Within transition-state theory on r2SCAN+rVV10 (no better than guessing on published processes), the initial uptake of MoCl5 with no inhibitor on natively oxidised tungsten (modelled by amorphous WO<sub>3</sub> with 4.1 OH per square nanometre) against amorphous SiO<sub>2</sub> with 4.1 OH per square nanometre (gas-phase precursor at a pressure of 10 Pa) (remark: this method missed its lab check on sticking probabilities; first steps on ideal surfaces, not a film's selectivity; one patch of a glass that a learned potential made; the limits are for a further step that takes 1 s or no time; the slab has a lower form; this approach missed its lab check on selectivity; uptake on SiO2 may be too low; uptake on oxidised W may be too low) is found to have a lower bound on log₁₀(r_W,ox/r_SiO<sub>2</sub>) for oxidized W at 250 °C of -2.5, a lower bound on log₁₀(r_W,ox/r_SiO<sub>2</sub>) for oxidized W at 400 °C of -1.7, a lower bound on log₁₀(r_W,ox/r_SiO<sub>2</sub>) for oxidized W at 550 °C of -1.3, an upper bound of the log10 uptake-rate ratio of oxidised W to SiO<sub>2</sub> at 250 °C of 1.0, an upper bound of the log10 uptake-rate ratio of oxidised W to SiO<sub>2</sub> at 400 °C of 1.6 and an upper bound of the log10 uptake-rate ratio of oxidised W to SiO<sub>2</sub> at 550 °C of 1.6.